Calculated properties

| Compound | Space group | Case | Theory | Result |
|---|---|---|---|---|
| orthorhombic Bi2O7Sr2 | Imma | - | HSE06 | theoretical band gap 1.7 eV |
| HgCdTeSe | I212121 | - | r2SCAN+rVV10 | formation energy -0.4 eV per atom |
| hexagonal Re4YZr | P6_3mc | - | r2SCAN | shear modulus 58 GPa; Young's modulus 162 GPa |
| orthorhombic Mg2NdNi | Cmcm | - | r2SCAN | shear modulus 27 GPa; Young's modulus 69 GPa |
| cubic thorium monoxide | Fm-3m | - | r2SCAN | volume 16 Å³ per atom |
| ReCoAu2Al3 | Cmcm | (010) surface, no spin | r2SCAN | surface energy 1.1 J/m² |
| alpha-silver gallium oxide(01-12) surface | R-3m | - | r2SCAN | surface energy 0.8 J/m² |
| Pt3Cu2Ga2 | Ibam | (130) surface | r2SCAN | work function 4.8 eV |
| monoclinic sodium cobalt silicate | Pc | - | r2SCAN+U | volume 13 Å³ per atom |
| tetragonal Hf2MgN4Ta | P4/mmm | - | r2SCAN | formation energy -1.6 eV per atom |
| monoclinic scandium oxyorthosilicate | P2_1/c | - | r2SCAN | net magnetic moment 0.0 μB per atom |
| rhombohedral Ca2Lu2O5 | R-3m | - | r2SCAN+rVV10 | density 7.08 g/cm³; energy above competing phases 118 meV/atom; cohesive energy 6.61 eV/atom |
| monoclinic GeNaS2 | P2/m | - | HSE06 | net magnetic moment 0.0 μB per atom |
| orthorhombic BeS3Zn2 | Cmc2_1 | - | HSE06 | theoretical least direct gap 4.22 eV; density 3.65 g/cm³; energy above competing phases 15 meV/atom |
| hexagonal B3LaN4 | P-62c | - | r2SCAN | formation energy -1.3 eV per atom |
| rhombohedral Ba2IO6Rb | R-3 | - | HSE06 | theoretical band gap 4.7 eV |